Calculated properties

| formula | space group | system | functional | remark | result |
|---|---|---|---|---|---|
| monoclinic HfO₂ | P2₁/c | H interstitial next to an O vacancy defect, on the O site with 3 Hf neighbours at a mean 2.08 Å, net spin 0 μB at charge +3 and 1 μB at charge +2 | HISS | one charge is never the lowest (negative U); the pair isn't bound at some charges; such values missed their lab check | emission width at 0 K (electron capture at charge +3) 0.52 eV |
| metathesis reaction TiH₃I + AlH₃ → TiH₄ + AlH₂I in the gas phase | - | - | PW6B95-D3(BJ)//ωB97X-D3(BJ) | not checked against measurements | reaction enthalpy at 298 K 48.0 kJ/mol |
| bare InSb(110) surface | - | neutral Al atom on In's site, 1.80 nm² cell | r2SCAN+rVV10 | - | mean length of the Al atom's bonds to the host (in the top atomic layer) 2.65 Å; mean length of the Al atom's bonds to the host (in the second atomic layer) 2.70 Å; mean length of the Al atom's bonds to the host (in the third atomic layer) 2.69 Å; mean length of the Al atom's bonds to the host (in the fourth atomic layer) 2.69 Å; mean length of the Al atom's bonds to the host (in the sixth atomic layer) 2.70 Å |
| clean copper (100) surface | - | reaction N2H4 → NH2* + NH2* (dissociative adsorption), 1.01 nm² cell | r2SCAN+rVV10 | this method missed its lab check on barriers | activation barrier (from the adsorbed state) 0.86 eV; transition-state energy (relative to the separated reactants) -0.36 eV; reverse barrier 2.45 eV |
| amorphous InGaZnO₄ surface with OH at an areal density of 6.9 nm⁻² | - | surface O atom (bonded to 2 Ga, and to Sn of the adsorbate; 1.6 Å below the adsorbate-free surface's top heavy atom) beside the adsorbed product of the step O-Sn(NMe2)3* + H2O → O-Sn(NMe2)2(OH)* + HNMe2 (earlier: Sn(NMe2)4 binds at O-H and loses NMe2 as HNMe2), coverage 0.86 per nm² | PBEsol ΔSCF on r2SCAN+rVV10 geometries | its lab check passed, but had no case like this; one small patch, and a learned potential made the glass; the surface is metastable, as it has a lower form; the product may have lower forms | core-level O 1s binding energy (from the vacuum level of the adsorbate-free surface, calibrated to one measured line) 535.24 eV; core-level O 1s binding-energy shift (relative to the substrate's own line) 0.60 eV |
| OH-terminated m-ZrO₂(-111) (4.5 bridging OH nm⁻²) | - | surface O atom (bonded to H and Zr, and to Hf of the adsorbate; 0.2 Å above the adsorbate-free surface's top heavy atom) beside intact adsorbed Hf(NMe2)4, coverage 0.75 per nm² | r2SCAN on r2SCAN+rVV10 geometries | a bond of the surface opens | Bader charge of O (ground state) -1.31 e; Bader charge of O (with the core hole, counting its charge) -0.83 e |
| GaN, layered hexagonal, buckling suppressed by constraint, cation-site dopants Li (4.17%) and Ti (8.33%) | - | stress-free, one quasi-random Ga42Ti4Li2N48 cell | r2SCAN+rVV10 | not checked against measurements | energy relative to the wurtzite phase 374.6 meV per formula unit |
| gas-phase dissociative ionization e⁻ + BMe2(hfac) → BMe(hfac) + CH3⁺ + 2 e⁻ | - | hfac: hexafluoroacetylacetonato | B2GP-PLYP-D3(BJ)//ωB97X-D3(BJ) | not checked against measurements | thermochemical threshold energy at 0 K 11.46 eV |
| cassiterite (SnO₂) | - | Sn-site Hg, charge -1, spin 1/2, about C2h symmetry, nucleus: Hg with 6 O at 2.14 to 2.31 Å, part of the defect and with the most spin | hybrid DFT (HSE06) | the isotropic part lacks core polarization | principal ¹⁹⁹Hg hyperfine value (smallest in size) -1470 MHz; principal ¹⁹⁹Hg hyperfine value (middle in size) -1528 MHz; principal ¹⁹⁹Hg hyperfine value (largest in size) -2003 MHz |
| metathesis reaction SiHCl₃ + BBr₃ → SiHBrCl₂ + BBr₂Cl in the gas phase | - | - | ωB97M-V//ωB97X-D3(BJ) | - | Eckart tunneling factor at the highest transition state (100 °C) 1; Eckart tunneling factor at the highest transition state (200 °C) 1; Eckart tunneling factor at the highest transition state (300 °C) 1; Eckart tunneling factor at the highest transition state (400 °C) 1 |
| surface reaction HCO* → CO* + H* over θ-CuAl₂(101) (Al/Cu termination) | - | - | r2SCAN+rVV10//rev-vdW-DF2 | the same calculation in rev-vdW-DF2 missed its lab check; the surface itself rearranges | activation barrier from the adsorbed reactant 1.34 eV |
| Al₃Ti | I4/mmm | Ti-site Be | DFT (r2SCAN) | - | Bader charge of Be 0.43 e; magnetic moment of Be 0 μB; relaxation volume -3.2 Å³; shortest Be-Al distance 2.65 Å |
| 5-layer stack of BN in Ab Bc Ca Ab Ba stacking | - | sites lettered from the bottom, anions in capitals | rev-vdW-DF2 | not checked against measurements; this method probably binds layers somewhat too strongly | interlayer binding energy (per interface) 21.25 meV/Å² |
| reaction Ru(cymene)(tmm)* → Ru(CH2C(CH)CH2)(cymene)* + H* on Ru(0001) precovered with 7.5 NH per nm² | - | 1.59 nm² cell, cymene: p-cymene, tmm: trimethylenemethane | harmonic transition-state theory on r2SCAN+rVV10//rev-vdW-DF2 | the same calculation in rev-vdW-DF2 missed its lab check on clean surfaces' barriers; the layer has a lower arrangement that the search missed; may be too fast, as any rise to the separated fragments isn't counted | log10 of the forward rate constant in s⁻¹ (200 °C) 6.0; log10 of the forward rate constant in s⁻¹ (300 °C) 7.2; log10 of the forward rate constant in s⁻¹ (400 °C) 8.0 |
| amorphous In-Zn oxide (In:Zn = 2:1) | - | O atom (bonded to 2 In and 2 Zn; to 1 In and 3 Zn without the defect; 3.60 Å from the defect) at interstitial H (charge -1; as a hydroxyl; nearest metals In at 2.2 Å, In at 2.5 Å, Zn at 2.5 Å, In at 2.9 Å and Zn at 3.2 Å) | HSE06 on r2SCAN geometries | such values missed their lab check; a learned potential made the glass; it may ionize in a larger cell; metals trap two of the electrons, and in HSE06 such forms are almost never as stable as charge +1 | quadrupole coupling C_Q of ¹⁷O -3.11 MHz |
| a-In–Ga–Zn–O with cation ratio In:Ga:Zn = 5:1:6 | - | O atom (bonded to 1 In, 1 Ga and 2 Zn; 3.39 Å from the defect) at interstitial H (charge +1; as a hydroxyl; nearest metals In at 2.4 Å, Zn at 2.5 Å, In at 2.6 Å, In at 2.7 Å and In at 3.0 Å) | DFT (r2SCAN) | not checked against measurements; a learned potential made the glass; without the cell's charged background, about 0.2 eV higher per unit of positive charge; with the core hole its sign may differ | initial-state O 1s binding-energy shift (relative to its element's mean in the defect-free film) 0.33 eV; initial-state O 1s binding-energy shift (relative to the same atom without the defect) 0.18 eV |
| Al₃Nb | I4/mmm | D022 structure, in shear on (001) along [010], other stresses relaxed | DFT (r2SCAN) | not checked against measurements; approximate; only a few wavevectors were tested | true stress at the first instability (by a soft phonon) 20.0 GPa; engineering shear strain at the first instability 24.1 % |
| acetylacetonate adsorbates on iridium (100) | - | 1.86 nm² cell, acac: acetylacetonate | rev-vdW-DF2 | - | work function (0.5 per nm²) 5.33 eV; mean Bader charge per adsorbate (0.5 per nm²) -0.67 e; work function (1.1 per nm²) 4.98 eV; mean Bader charge per adsorbate (1.1 per nm²) -0.70 e; work function (1.6 per nm²) 4.69 eV; mean Bader charge per adsorbate (1.6 per nm²) -0.73 e |
| bare GaN(10-10) | - | ordered monolayer of the sulfonic acid C12H26O3S (R-SO3H → RSO3* + H*, R = dodecyl, H* on a surface anion), 2.43 molecules per nm², 2 per cell | rev-vdW-DF2 | this kind of calculation missed its lab check; such tilts were far too large | mean tilt of the tails from the surface normal 63.5 degrees |
| the gas-phase protolysis GeH(OCH3)3 + CH3OH → Ge(OCH3)4 + H2 | - | - | r2SCAN-D4//ωB97X-D3(BJ) | - | reaction enthalpy at 298 K -43.8 kJ/mol |
| CF2 adsorbed on AlN(10-10), with one NH2 on each top Al and one H on each top N | - | coverage 1.08 per nm², intact | ωB97M-V//r2SCAN+rVV10 | not checked against measurements; at best metastable, as a reacted form is lower in r2SCAN+rVV10 | adsorption energy (negative if bound) -0.93 eV |
| Si dangling bond back-bonded to two Si and one O near the HfSiO₄/Si(001) interface | - | 0.7 Å into the Si from interface 1, the upper (001) face of Si against HfSiO4, total charge 0, reaction: among the atoms of Si• + HCl, a step that breaks O-Hf and O-H and forms Si-H and Si-Cl | r2SCAN + transition-state theory with a kT/h prefactor | one path at one site in one model; a more direct path may be much lower; not checked against measurements | log10 of the zero-point-corrected reverse rate per second (at 125 °C) -2.1; log10 of the zero-point-corrected reverse rate per second (at 400 °C) 4.2 |
| a-In–Ga–Zn–O with cation ratio In:Ga:Zn = 2:1:2 | - | metal with a share of the trapped electrons at an O vacancy holding one H (charge -1; with two electrons trapped on metals) | HSE06 ΔSCF on r2SCAN geometries | not checked against measurements; a learned potential made the glass; without the cell's charged background, about 0.2 eV higher per unit of positive charge; most sites may ionize in a larger cell; some sites aren't minima in HSE06; some sites include a lasting rearrangement of the glass; most sites are probably less stable than at charge +1 | core-level Ga 2p binding-energy shift (relative to its element's mean in the defect-free film, mean over 8 sites where that is Ga) -0.53 eV; core-level Ga 2p binding-energy shift (relative to its element's mean in the defect-free film, lowest of 8 sites where that is Ga) -0.75 eV; core-level Ga 2p binding-energy shift (relative to its element's mean in the defect-free film, highest of 8 sites where that is Ga) -0.33 eV; core-level In 3d binding-energy shift (relative to its element's mean in the defect-free film, mean over 28 sites where that is In) -0.37 eV; core-level In 3d binding-energy shift (relative to its element's mean in the defect-free film, lowest of 28 sites where that is In) -0.90 eV; core-level In 3d binding-energy shift (relative to its element's mean in the defect-free film, highest of 28 sites where that is In) 0.08 eV |
| clean InSb(110) | - | reaction Al(CH3)3(g) → Al(CH3)2* + CH3* (dissociative adsorption; Al(CH3)2 goes to the Sb atom and CH3 to the In atom) at two bonded surface atoms (bare In and bare Sb), 1.80 nm² cell | transition-state theory on HSE06-D3(BJ)//r2SCAN+rVV10 | r2SCAN+rVV10 missed its lab check on barriers | log10 of the rate of crossing the barrier in s⁻¹ (from the gas at 1 Torr, per free site, 300 °C) 4.3; log10 of the rate of crossing the barrier in s⁻¹ (from the gas at 1 Torr, per free site, 400 °C) 3.7; log10 of the rate of crossing the barrier in s⁻¹ (from the gas at 1 Torr, per free site, 500 °C) 3.3; log10 of the rate constant of crossing the barrier in s⁻¹ (from the adsorbed state, 300 °C) 9.4; log10 of the rate constant of crossing the barrier in s⁻¹ (from the adsorbed state, 400 °C) 9.9; log10 of the rate constant of crossing the barrier in s⁻¹ (from the adsorbed state, 500 °C) 10.3 |
| CHF₂(ads) on Rh(100) | - | - | optB88-vdW//rev-vdW-DF2 | the same calculation in rev-vdW-DF2 missed its lab check | formation energy (against HF(g), CH4(g) and H2(g)) 1.59 eV |
| Mg and W co-doped wurtzite GaN (12.5% and 4.17% of cation sites, respectively) | - | stress-free, one quasi-random Ga40Mg6W2N48 cell, single domain | DFT (r2SCAN) | not checked against measurements | piezoelectric constant e33 0.88 C/m²; piezoelectric constant e31 -0.39 C/m²; piezoelectric constant e15 -0.24 C/m²; piezoelectric constant e31,f of a clamped film -0.64 C/m² |
| a-In–Ga–Zn–O with cation ratio In:Ga:Zn = 1:2:1 | - | O atom (bonded to 3 Ga; to 2 Ga without the defect; 3.86 Å from the defect) at interstitial H (charge -1; as H on metal; nearest metals Ga at 1.7 Å, In at 2.1 Å, Zn at 3.5 Å, Ga at 3.6 Å and Ga at 3.8 Å) | LAK on r2SCAN geometries | such values missed their lab check; a learned potential made the glass; usually not the lowest form at this charge; includes a lasting rearrangement of the glass | quadrupole coupling C_Q of ¹⁷O 5.28 MHz |
| Mg diffusion along the coincidence interface of Rh(111) with Al-terminated α-Al2O3(0001) | - | matched at 3:1 surface cells, rotated by 30°, Al2O3 strained by -2.2% and -2.2% | DFT (PBEsol) | the same calculation in r2SCAN missed its lab check; an idealized interface; the cell's two interfaces act on each other across the thin layer | migration barrier of the pair of substitutional Mg and a vacancy on Rh sites (along [-101]) 1.90 eV; migration barrier of the pair of substitutional Mg and a vacancy on Rh sites (along [1-21]) 1.90 eV; migration barrier of the Mg interstitial or interstitialcy (along [-101]) 1.33 eV; migration barrier of the Mg interstitial or interstitialcy (along [1-21]) 1.33 eV |
| α-Al₂O₃ | - | Al-site Si next to Al-site Ca, charge +2, spin 1, about C1 symmetry, nucleus: Ca with 6 O at 2.07 to 2.35 Å, part of the defect, 4.13 Å from the atom with the most spin | DD-PBE0 on HSE06 geometries | - | quadrupole coupling eQVzz/h of ⁴³Ca 4.12 MHz; net spin on the atom (in its Voronoi cell) 0.027 electrons |
| V_S + H near the interface of amorphous SiO₂ on single-layer MoS₂ | - | 1.5 Å into the monolayer MoS2 from interface 1 | HSE06+D3(BJ) | one site in one model; not checked against measurements | binding energy (positive if bound) relative to interstitial H 0.4 Å into the monolayer MoS2 (Fermi level at the VBM of monolayer MoS2) 0.84 eV; binding energy (positive if bound) relative to interstitial H 0.4 Å into the monolayer MoS2 (Fermi level at mid-gap of monolayer MoS2) 1.28 eV |
| zinc blende GaN with Li on 12.5% of the cation sites and Hf on 25% of the cation sites | - | stress-free, one quasi-random Ga30Hf12Li6N48 cell | DFT (PBEsol) | not checked against measurements | energy relative to the wurtzite phase 94.6 meV per formula unit |
| WS₂ (2H, freestanding monolayer, 4% biaxial tension) with Ta in place of one W atom | - | - | rev-vdW-DF2 | not checked against measurements | formation energy when neutral (from bcc Ta and bcc W) -1.02 eV |